Simulation summary

With r2SCAN+rVV10, we obtain for La,Ta co-doped antipolar orthorhombic Pbca ZrO2 with 6.25% La and 6.25% Ta on the cation sites (stress-free, one quasi-random Zr28La2Ta2O64 cell) an effective coordination number around O of 3.3 and a mean O bond length of 2.147 Å. With PBEsol + Boltzmann transport with a constant mean free path, we obtain for BaCd11 (space group I41/amd) (r2SCAN structure) (remark: the same calculation in r2SCAN missed its lab check; the mean Hall coefficient's sign depends on the scattering that is assumed) an ordinary low-field Hall coefficient RH for B ∥ a at 295 K (negative for electrons) of 2.40 ×10⁻¹⁰ m³/C, a low-field ordinary Hall coefficient RH at 295 K for B ∥ c of -5.49 ×10⁻¹⁰ m³/C and a direction-averaged initial slope dρ_H/dB of the ordinary Hall resistivity at 295 K (negative if electron-like) of -0.232 ×10⁻¹⁰ m³/C. Calculations on the reaction B2H6(g) → BH3* + BH3(g) (dissociative adsorption; one BH3 stays on the Ga atom) at the two atoms of one dimer (bare Si and bare Ga) on 2×1-reconstructed Si(001), otherwise H-terminated (2.36 nm² cell) with rev-vdW-DF2//r2SCAN+rVV10 (remark: r2SCAN+rVV10 missed its lab check on barriers; the products lie above the transition state; the saddle covers only part of the step) yield an Ea from the adsorbed state of 0.36 eV, a transition-state energy relative to the separated reactants of 0.02 eV and an overall activation energy, largest rise from any state to a later one, with desorption included of 0.75 eV. With LAK on r2SCAN geometries, we obtain for an In atom (bonded to 4 O at 2.04 to 2.09 Å) in amorphous InGaZnO4 with a low mass density of 5.24 g cm⁻³ (defect-free, quenched sample 3) (remark: such values missed their lab check, which had only other elements; a learned potential made the glass) a quadrupole coupling constant C_Q of ¹¹⁵In of 219 MHz. Calculations on gaseous PdF2 with PBE0-D3(BJ) (remark: spin-orbit coupling is treated only roughly; a ground state's spin is unsure) yield a Pd-F bond distance, center to ligand of 1.864 Å, a q_IAO of the central Pd of 1.16 e and an atoms-in-molecules (AIM) charge of the central Pd atom of 1.17 e. Calculations on the gas-phase dissociation CoCl2(py) → CoCl2 + pyridine (py: pyridine) with r2SCAN-D4//ωB97X-D3(BJ) (remark: not checked against measurements) yield a bond strength (BDE, 0 K) of 1.33 eV. With PBE0-D3(BJ)//ωB97X-D3(BJ), we obtain for the gas-phase dissociation MoCp(CO)3 → MoCp(CO)2 + CO (remark: not checked against measurements) a bond strength (BDE, 0 K) of 2.20 eV. Calculations on the conversion of adsorbed WCl6 and adsorbed SiH3 into adsorbed WCl5 and adsorbed SiH3Cl on Si-terminated tetragonal WSi2(112) with rev-vdW-DF2 (remark: this method missed its lab check; no saddle, as the path falls straight to the products) yield an E_max(proposed path) − ΣE(separately adsorbed reactants) of 0.17 eV. With r2SCAN + T-matrix and Boltzmann transport, we obtain for the point defect Si_{B} in cubic boron arsenide (space group No. 216) (charge +1, no free-carrier scattering, 1e20 defects/cm³) (remark: this method missed its lab check on dopants that give free carriers) a lattice thermal conductivity κL at room temperature in the mass-only approximation for defect scattering of 852 W/(m·K) and a κL (300 K, defect IFC perturbation only) of 330 W/(m·K). With HSE06, we obtain for L12 Cu3Au (space group No. 221) (remark: not checked against measurements) a Sharvin conductance per unit area through the (001) plane of 0.751 ×10¹⁵ S/m², a Sharvin conductance per unit area through the (110) plane of 0.810 ×10¹⁵ S/m², a Sharvin conductance per unit area through the (111) plane of 0.819 ×10¹⁵ S/m² and a direction-averaged specific Sharvin conductance of 0.790 ×10¹⁵ S/m². With HSE06-D3(BJ)//r2SCAN+rVV10, we obtain for (1,3-cyclohexadiene)(p-cymene)ruthenium adsorbed on a full inhibitor layer of acetylacetone (enol) (bound by Hacac + NH2* → C5H7O2* + NH3; 3.4 per nm²) on amorphous Si3N4 with 4.3 NH2 and 4.3 NH per nm² (1.16 nm² cell) (remark: not checked against measurements; one patch of a glass that a learned potential made; the slab has a lower form) an adsorption energy of the intact molecule, negative when bound of -0.84 eV. With rev-vdW-DF2//r2SCAN+rVV10, we obtain for the reaction OH* + Si(nBu)(OH)3 → C4H11O3Si* + H2O (Si(nBu)(OH)3 = butyltrihydroxysilane) on OH-terminated amorphous Al2O3 (7.2 OH nm⁻²) (1.11 nm² cell) (remark: not checked against measurements; one patch of a glass that a learned potential made; the slab has a lower form) a reaction energy to the adsorbed products, relative to the separated reactants of -1.11 eV, an overall reaction energy, separated reactants to separated products of -0.24 eV and an E_des of the gaseous product of 0.87 eV. With DD-r2SCAN, we obtain for the point defect S_{i} in germanium (in the lowest form on its migration path) (remark: the same calculation in r2SCAN missed its lab check) a lowest principal elastic dipole moment at charge 0 (positive sign: defect expands the lattice) of 4.1 eV, an intermediate eigenvalue of the elastic dipole tensor in charge state 0 (positive for lattice expansion) of 5.9 eV and a largest principal value of the elastic dipole tensor in charge state 0 (positive for lattice expansion) of 23.7 eV. With PBEsol ΔSCF on r2SCAN+rVV10 geometries, we obtain for a B atom (in B2H5; bonded to 3 H and B, and to 3 Ru of the surface) of reacted B2H6 (split into B2H5 (on Ru) and H (on Ru)) on bare Ru(0001) (coverage 0.99 per nm²) (remark: not checked against measurements; other products may be lower) a ΔBE(B 1s) vs. B bonded to 4 H and B in B2H6(g) after adding Φ of the adsorbate-free surface of -2.45 eV. With r2SCAN+rVV10, we obtain for the etch step (*Ge)2(*GeF)SiF + HF(g) → (*Ge)(*GeF)SiF2 + *GeH (HF breaking the Si-Ge back bond; Ge in place of three of the site's Si neighbours) on (2×1)-reconstructed Si(100) surface with each dimer atom capped by a single F (1.18 nm² cell) (remark: its k-points omit Γ, so the gap may be too wide) a pre-reaction highest occupied energy level of the slab with respect to vacuum of -6.84 eV and an E_LUMO − E_vac of the slab before reaction of -5.39 eV. Calculations on the reaction N2* → 2 N* on Mo(110) precovered with 12.5 NH per nm² (1.12 nm² cell) with rev-vdW-DF2 (remark: not checked against measurements) yield a reaction energy at infinite separation of the adsorbed species of -1.85 eV.